We ran Meep, on r²SCAN+rVV10 on BaGa3Sn (I4mm) and found that its wire-grid polarizer extinction ratio at 193 nm is 7.7 dB and its WGP transmittance at 193 nm is 27 %.